DFT results

Compound; Case; Functional; Remark; Trap energy E_T − E_V for the +2/+1 transition, with respect to the a-Si₃N₄ valence band [eV]; Trap level (+2/+1) below E_C of a-Si₃N₄ [eV]; Trap energy E_T − E_V for the +2/+1 transition, with respect to the a-SiO₂ valence band [eV]; Trap level (+2/+1) below E_C of a-SiO₂ [eV]
extra Si atom at an interstitial site near the SiO₂/Si₃N₄ interface; 1.8 Å into the amorphous SiO2 from interface 1, bonded to 1 N + 2 O + 1 Si at charge +2, bonded to 2 O + 2 Si at charge 0; HSE06 hybrid DFT; "one site in one model; a metastable level; includes a wider rearrangement of the stack; the defect moves or rebonds away from this site; not converged with the cell's size; this method missed its lab check"; 1.96; 2.48; 4.37; 3.10